* ZnYAsO (space group R-3m), neutral Va_Y, 32-atom supercell, referenced to the pure elements: r2SCAN+D3(BJ) defect formation energy 7.52 eV
* Sn3NbS7Se (space group P3m1), In_Sn (site 3 of 3), substitution level 1/9: rVV10 DOS within ~0.4 eV of E_F 0.402 states/eV per atom